Calculated properties

## (101)-oriented alpha-cristobalite SiO2 with 4.9 Q3 Si-OH surface sites per nm², band of the skeletal bend at CH bonded to two C and Ru (mixed with the antisymmetric Ru-C stretch of CH bonded to two C and Ru; the lower in wavenumber of 2 such; 2 modes per cell) at the reacting site before the step O-Ru(C5H5)* + H2O + H2O → O-Ru(OH)* + CpH + H2O (earlier: RuCp2 binds at O-H and loses Cp as CpH), 1.6 nm² per periodic cell
r2SCAN+rVV10 results
fraction of the band's vibrational character from the assigned motion: 59 %